Simulation summary

The (110) face of zinc-blende CdTe (No. 216) (film thickness 6.9 Å) was studied in PBE0@PBE, where its E_vac − E_VBM equals 6.06 eV. As measured, the (110) surface of CdTe (F-43m) has an ionisation energy of 5.78 eV ((110) face, photothreshold).
A two-dimensional crystal of Al2InGaSe4 was studied in DFT (PBE) (remark: doubtful), where its E_vac − E_VBM equals 5.91 eV.